| Crystal | Space group | Case | Theory | Remark | Result |
|---|---|---|---|---|---|
| monoclinic ordered Cs$_{0.2}$K$_{0.4}$Na$_{0.4}$H | #12 | - | SevenNet-l3i5 (machine-learned potential) | without LO-TO splitting | ω$_{max}$(Γ) 808 cm⁻¹ |
| orthorhombic MgVO$_{3}$ | #63 | -0.8% biaxial strain in the (100) plane | r2SCAN meta-GGA | without LO-TO splitting | ω$_{max}$(Γ) 1008 cm⁻¹ |
| BaSc2O2 | I4/mmm | - | HISS | - | bulk modulus B 44 GPa |
| orthorhombic Cd$_{5}$BeS$_{4}$Se$_{2}$ | #25 | - | DFT (PBEsol) | - | average volume per atom 23.7 Å³ per atom |
| tetragonal Zr$_{2}$N$_{2}$O | #139 | - | SevenNet-0+D3(BJ) (machine-learned potential) | - | C44 10.27 GPa; isotropic Poisson ratio (VRH) 0.413; longitudinal sound velocity v$_{l}$ (polycrystalline) 6.280 km s⁻¹; v$_{t}$ (polycrystal) 2.421 km s⁻¹; elastic-constant Debye temperature T$_{D}$ 311.9 K |
| tetragonal Sc$_{3}$Ni$_{2}$Zn | #123 | - | DFT-LDA | - | average volume per atom 15.6 Å³ per atom |
| monoclinic Ba$_{2}$O$_{5}$I | #5 | on the lattice of Sr2O5I | DFT (PBEsol) | - | electronic DOS in a window of about ±0.2 eV centered on the Fermi energy 0.443 states/eV per atom |
| ScLiO2 | P63/mmc | - | rigid-ion Morse (force field) | - | frequency of the lowest Γ-point optical mode (negative values denote imaginary frequencies) -98.76 cm⁻¹ |